Calculated properties

| Crystal | System | Method | Remark | Result |
|---|---|---|---|---|
| a-Si:H with C_H = 10 at.% (simulation cell: H₁₂Si₁₀₈) | reaction Si-Si + NH3 → Si-NH2 + H-Si of one molecule with one Si-Si bond, for a typical Si–Si bond of 2.37 Å, with 4 Si neighbors on the attacked atom and 4 on the leaving atom, whose other bonds make angles of 90°, 96° and 116° with this bond | r2SCAN on r2SCAN+rVV10 geometries | barely checked against measurements; a learned potential made the glass; some cells of the glass have a lower form; probably about 0.2 eV too low, to judge by coupled cluster on molecules; the highest of 2 saddles | TS energy (relative to the isolated molecule and bare glass) 3.03 eV |
| amorphous HfO₂ with 6.7 OH/nm² | reaction HfCl4 → HfCl3* + Cl* at a full inhibitor layer of bis(dimethylamino)dimethylsilane (bound by SiMe2(NMe2)2 + H* → SiC4H12N* + C2H7N; 1.7 per nm²), 1.19 nm² supercell | optB88-vdW//r2SCAN+rVV10 | not checked against measurements; includes a rearrangement of the surface; one patch of a glass that a learned potential made | transition-state energy relative to the separated reactants -1.06 eV; activation energy from the adsorbed state 1.07 eV; transition-state destabilization by the inhibitor (positive if raised), inhibited minus uninhibited surface at their respective best sites 0.94 eV; reaction energy with the products still adsorbed, referenced to the separated reactants -1.17 eV |
| clean ruthenium (0001) surface | reaction [C2F3O2]* + Ru(tmm)(CO)3 → [C2F3O2]Ru(tmm)(CO)2* + CO (Ru(tmm)(CO)3 = tricarbonyl(trimethylenemethane)ruthenium) at a full inhibitor layer of CF3COOH (bound by CF3COOH → C2O2F3* + ½ H2; 6.3 per nm²), 1.57 nm² supercell | rev-vdW-DF2//r2SCAN+rVV10 | not checked against measurements; a higher saddle may lie on the way; a spectator ligand has slipped on or left its metal | transition-state energy relative to the separated reactants 3.05 eV; activation energy from the adsorbed state 3.32 eV |
| hydroxylated monoclinic ZrO₂(1̄11) facet bearing 4.5 bridging OH groups per square nanometer | reaction [C2H5O]* + Hf(NMe2)4 → NMe2* + [C2H5O]Hf(NMe2)3 (Hf(NMe2)4 = tetrakis(dimethylamido)hafnium) at a full inhibitor layer of ethanol (bound by EtOH + OH* → C2H5O* + H2O; 4.5 per nm²), 1.33 nm² supercell | HSE06-D3(BJ)//r2SCAN+rVV10 | not checked against measurements; from a constrained structure, not a true saddle | transition-state energy relative to the separated reactants 0.67 eV; activation energy from the adsorbed state 1.40 eV |
| clean cobalt (0001) surface | reaction Ru(tmm)(CO)3 → C7H5O3Ru* + H* (by C-H scission; Ru(tmm)(CO)3 = tricarbonyl(trimethylenemethane)ruthenium) at a full inhibitor layer of acetylacetone (enol) (bound by Hacac → C5H7O2* + ½ H2; 2.7 per nm²), less one molecule per cell,, 1.47 nm² supercell | optB88-vdW//r2SCAN+rVV10 | not checked against measurements; an unconfirmed saddle; the inhibitors move aside, over an unknown barrier | transition-state energy relative to the separated reactants -1.37 eV; activation energy from the adsorbed state 0.94 eV; transition-state destabilization by the inhibitor (positive if raised), inhibited minus uninhibited surface at their respective best sites 0.60 eV |
| a-Si₃N₄ slab terminated by NH₂ (4.3 nm⁻²) and NH (4.3 nm⁻²) | reaction [C2H3O2]* + Hf(OiPr)4 → OiPr* + [C2H3O2]Hf(OiPr)3 (Hf(OiPr)4 = tetraisopropoxohafnium) at a full inhibitor layer of acetic acid (bound by AcOH + NH2* → C2H3O2* + NH3; 4.3 per nm²), less one molecule per cell,, 1.16 nm² supercell | optB88-vdW//r2SCAN+rVV10 | not checked against measurements; from a constrained structure, not a true saddle; its edge-sharing tetrahedra may be unusually reactive; one patch of a glass that a learned potential made; the slab has a lower form | transition-state energy relative to the separated reactants 0.31 eV |
| amorphous organosilicate dielectric (SiCOH) averaging 0.33 methyl groups per silicon atom (simulated as Si₃₀C₁₀O₅₅H₃₀) | reaction Si-CH3 + H2O → Si-OH + CH4 of one molecule with one Si-CH3 bond, scissile bond of 1.83 Å chosen to give a low-energy transition structure, attacked Si center bearing 3 O and 1 C, departing C bearing 3 H and 1 Si, angled 109°, 111° and 113° from that bond | PBE0-D3(BJ) on r2SCAN+rVV10 geometries | barely checked against measurements; the glass is a bond-switching model; probably about 0.2 eV too low, to judge by coupled cluster on molecules | TS energy (relative to the isolated molecule and bare glass) 1.54 eV; E_a (from the molecule's lowest state next to the bond) 1.85 eV |
| disordered RuO2 layer on Ru(0001), with 3.8 OH per nm² (a model of ruthenium's native oxide) | reaction Hf(NMe2)4 → C8H23HfN4* + H* (by C-H scission; Hf(NMe2)4 = tetrakis(dimethylamido)hafnium) at a full inhibitor layer of aniline (bound by aniline + OH* → C6H6N* + H2O; 3.8 per nm²), less one molecule per cell,, 1.57 nm² cell | r2SCAN+rVV10 | not checked against measurements; its electronic state is in doubt; one patch of a glass that a learned potential made | transition-state energy relative to the separated reactants -0.31 eV; activation energy from the adsorbed state 0.70 eV; transition-state destabilization by the inhibitor (positive if raised), inhibited minus uninhibited surface at their respective best sites 2.00 eV; reaction energy with the products still adsorbed, referenced to the separated reactants -1.52 eV |
| amorphous Al2O3 with 7.2 OH per nm² | reaction [C5HF6O2]* + MoCl5 → Cl* + [C5HF6O2]MoCl4 at a full inhibitor layer of hexafluoroacetylacetone (enol) (bound by Hhfac + OH* → C5HO2F6* + H2O; 2.7 per nm²), less one molecule per cell,, 1.11 nm² cell | r2SCAN+rVV10 | not checked against measurements; from a constrained structure, not a true saddle; one patch of a glass that a learned potential made; the slab has a lower form; the true top may be higher | transition-state energy relative to the separated reactants 0.47 eV; activation energy from the adsorbed state 1.49 eV |
| TiN(100) (clean surface) | reaction [C4H7O]* + Ru(dmbd)(CO)3 → [C4H7O]Ru(dmbd)(CO)2* + CO (Ru(dmbd)(CO)3 = tricarbonyl(2,3-dimethylbutadiene)ruthenium) at a full inhibitor layer of butanal (bound by butanal → C4H7O* + ½ H2; 5.6 per nm²), less one molecule per cell,, 1.78 nm² supercell | rev-vdW-DF2//r2SCAN+rVV10 | not checked against measurements; from a constrained structure, not a true saddle | transition-state energy relative to the separated reactants 3.48 eV |
| clean copper (111) surface | reaction Ru(EtCp)2 → Ru(EtCp)* + EtCp* (Ru(EtCp)2 = bis(ethylcyclopentadienyl)ruthenium) at a full inhibitor layer of benzenethiol (bound by PhSH → C6H5S* + ½ H2; 5.4 per nm²), 1.48 nm² supercell | r2SCAN+rVV10 | not checked against measurements; a surface atom is drawn up, over an unknown barrier; from a constrained structure, not a true saddle | transition-state energy relative to the separated reactants 3.54 eV; activation energy from the adsorbed state 4.15 eV; transition-state destabilization by the inhibitor (positive if raised), inhibited minus uninhibited surface at their respective best sites 3.67 eV |
| amorphous TiO2 with 4.1 OH per nm² | reaction O-H* + MoCl5 → O-MoCl4* + HCl at a full inhibitor layer of trimethoxy(propyl)silane (bound by Si(nPr)(OMe)3 + H* → SiC5H13O2* + CH4O; 2.0 per nm²), less one molecule per cell,, 1.46 nm² cell | r2SCAN+rVV10 | not checked against measurements; one patch of a glass that a learned potential made | transition-state energy relative to the separated reactants -0.34 eV; activation energy from the adsorbed state 1.10 eV; transition-state destabilization by the inhibitor (positive if raised), inhibited minus uninhibited surface at their respective best sites 0.64 eV; reaction energy with the products still adsorbed, referenced to the separated reactants -1.14 eV; ΔE_rxn (separated reactants → separated products) -0.75 eV |
| clean TiSi₂(001) with the C54 structure | reaction [C4H7O]* + Ru(tmm)(CO)3 → [C4H7O]Ru(tmm)(CO)2* + CO (Ru(tmm)(CO)3 = tricarbonyl(trimethylenemethane)ruthenium) at a full inhibitor layer of butanal (bound by butanal → C4H7O* + H*; 3.8 per nm²), less one molecule per cell,, 1.57 nm² supercell | rev-vdW-DF2//r2SCAN+rVV10 | not checked against measurements; a spectator ligand has slipped on or left its metal; the slab has a lower form | transition-state energy relative to the separated reactants 1.05 eV; activation energy from the adsorbed state 1.65 eV; reaction energy with the products still adsorbed, referenced to the separated reactants 1.01 eV |
| clean tungsten (110) surface | reaction [C2H5O]* + Hf(NMe2)4 → NMe2* + [C2H5O]Hf(NMe2)3 (Hf(NMe2)4 = tetrakis(dimethylamido)hafnium) at a full inhibitor layer of ethanol (bound by EtOH → C2H5O* + ½ H2; 6.7 per nm²), less one molecule per cell,, 1.48 nm² supercell | rev-vdW-DF2//r2SCAN+rVV10 | not checked against measurements; from a constrained structure, not a true saddle; the reference layer relaxed to a lower form | transition-state energy relative to the separated reactants 3.14 eV |
| OH-covered Cu₂O(100) (5.6 bridging OH per nm²), a model for native Cu oxide | reaction [C4H10O3P]* + Ru(tmm)(CO)3 → [C4H10O3P]Ru(tmm)(CO)2* + CO (Ru(tmm)(CO)3 = tricarbonyl(trimethylenemethane)ruthenium) at a full inhibitor layer of butylphosphonic acid (bound by BuPO3H2 + OH* → PC4H10O3* + H2O; 5.6 per nm²), less one molecule per cell,, 1.43 nm² supercell | HSE06-D3(BJ)//r2SCAN+rVV10 | not checked against measurements; from a constrained structure, not a true saddle; other bonds change too; the reference layer relaxed to a lower form | transition-state energy relative to the separated reactants 4.23 eV; activation energy from the adsorbed state 4.84 eV |
| amorphous SiO₂ with 4.1 OH/nm² | reaction O-H* + Ru(EtCp)(dmpd) → O-Ru(EtCp)* + Hdmpd (Ru(EtCp)(dmpd) = (2,4-dimethylpentadienyl)(ethylcyclopentadienyl)ruthenium) at a full inhibitor layer of (dimethylamino)trimethylsilane (bound by SiMe3(NMe2) + H* → SiC3H9* + C2H7N; 2.8 per nm²), 1.45 nm² supercell | rev-vdW-DF2//r2SCAN+rVV10 | not checked against measurements; from a constrained structure, not a true saddle; one patch of a glass that a learned potential made; the slab has a lower form | transition-state energy relative to the separated reactants 2.35 eV; activation energy from the adsorbed state 2.82 eV; transition-state destabilization by the inhibitor (positive if raised), inhibited minus uninhibited surface at their respective best sites 2.85 eV |
| bare silicon (001) wafer surface, 2×1 reconstructed | reaction SiH2(g) → SiH2* (addition to dangling bonds; the Si atom bridges the two sites) at neighbouring atoms of two dimers in one row (bare Si and bare Si), 2.36 nm² surface cell | RPBE//r2SCAN+rVV10 | r2SCAN+rVV10 missed its lab check on barriers; a lower path may exist; a state with two lone dangling bonds may have a lower, spin-polarized form; a structure isn't fully relaxed | transition-state energy relative to the separated reactants -1.93 eV |
| non-crystalline SiO₂ with 1 mol of OH per 6 mol of Si (simulation cell Si₃₆O₇₅H₆) | reaction Si-O + NH3 → Si-NH2 + H-O of one molecule with one Si-O bond, for one representative 1.61 Å Si–O bond, attacked Si coordinated by 4 O, leaving O by 2 Si, Si–O–Si angle 156° | PBE0-D3(BJ) on r2SCAN+rVV10 geometries | barely checked against measurements; the glass is a bond-switching model; probably about 0.2 eV too low, to judge by coupled cluster on molecules | TS energy (relative to the isolated molecule and bare glass) 1.54 eV; E_a (from the molecule's lowest state next to the bond) 1.83 eV |
| AlN(0001) with 0.75 ML NH₂ + 0.25 ML NH₃ on the surface Al atoms | reaction Mo(C6H6)2 → Mo(C6H6)* + C6H6, 1.00 nm² supercell | rev-vdW-DF2//r2SCAN+rVV10 | r2SCAN+rVV10 missed its lab check on barriers; a lower path may exist; a structure isn't fully relaxed; from a constrained structure, not a true saddle; the polar slab has an unscreened field | transition-state energy relative to the separated reactants 1.54 eV |
| fluorosilicate glass (SiOF) with 7% F (modelled as Si36F8O68) | reaction Si-O + HF → Si-F + H-O of one molecule with one Si-O bond, mean over 3 typical bonds | r2SCAN+rVV10 | barely checked against measurements; the glass is a bond-switching model; probably about 0.2 eV too low, to judge by coupled cluster on molecules | TS energy (relative to the isolated molecule and bare glass) 0.95 eV; E_a (from the molecule's lowest state next to the bond) 1.24 eV |
| Si₂₈B₂₄N₅₄C₈H₁₀ model of amorphous SiBCN with 8 at.% hydrogen | reaction B-N + H2O → B-OH + H-N of one molecule with one B-N bond, a single typical 1.43 Å bond between the attacked B (bound to 3 N) and the leaving N (bound to 3 B, angles to the bond 111° and 123°) | PBE0-D3(BJ) on r2SCAN+rVV10 geometries | barely checked against measurements; the glass is a bond-switching model; this glass's gap and easiest reactions may be those of defects; probably about 0.2 eV too low, to judge by coupled cluster on molecules; the attacked bond doesn't fully break | TS energy (relative to the isolated molecule and bare glass) 0.96 eV; E_a (from the molecule's lowest state next to the bond) 1.60 eV |
| Hf₂Si₂O₅N₂ glass | reaction Hf-N + NH3 → Hf-NH2 + H-N of one molecule with one Hf-N bond, one typical bond, r = 2.38 Å, θ(Hf–N–X) = 94°/96°/141°, nearest neighbors of attacked Hf: 4 O and 2 N, of leaving N: 2 Si and 2 Hf | PBE0-D3(BJ) on r2SCAN+rVV10 geometries | barely checked against measurements; a learned potential made the glass; other bonds change too; probably about 0.2 eV too low, to judge by coupled cluster on molecules; the search is unsure in glasses with a metal; the highest of 2 saddles | TS energy (relative to the isolated molecule and bare glass) 1.74 eV; E_a (from the molecule's lowest state next to the bond) 1.77 eV |
| clean molybdenum (110) surface | reaction Hf(NMe2)4 → C8H23HfN4* + H* (by C-H scission; Hf(NMe2)4 = tetrakis(dimethylamido)hafnium) at a full inhibitor layer of butanethiol (bound by BuSH → C4H9S* + ½ H2; 5.9 per nm²), 1.54 nm² supercell | r2SCAN+rVV10 | not checked against measurements; from a constrained structure, not a true saddle; the inhibitors move aside, over an unknown barrier | transition-state energy relative to the separated reactants 5.45 eV; activation energy from the adsorbed state 6.06 eV; transition-state destabilization by the inhibitor (positive if raised), inhibited minus uninhibited surface at their respective best sites 8.69 eV |
| hydrogenated amorphous silicon carbide (SiC:H) with 42% H (modelled as Si40C44H60) | reaction Si-H + HF → Si-F + H2 of one molecule with one Si-H bond, at one 1.49 Å bond picked for a low transition state, with the attacked Si bonded to H at 1.49, C at 1.86, C at 1.90 and C at 1.92 Å, and the leaving H to 1 Si | PBE0-D3(BJ) on r2SCAN+rVV10 geometries | barely checked against measurements; the glass is a bond-switching model; probably about 0.2 eV too low, to judge by coupled cluster on molecules | TS energy (relative to the isolated molecule and bare glass) 0.95 eV; E_a (from the molecule's lowest state next to the bond) 1.28 eV |